DFT results

When a Br atom (bonded to Zr, and to Cu of the surface; one of 2 alike) of intact adsorbed ZrBr4 on adsorbate-free Cu (111) facet (coverage 1.14 × 10¹⁴ cm⁻²) is calculated with r2SCAN+rVV10, the length of the Br–Zr bond is 2.63 Å, the Br(adsorbate)-Cu(surface) bond distance is 2.58 Å and the vertical distance above the highest heavy atom of the adsorbate-free surface is 2.7 Å.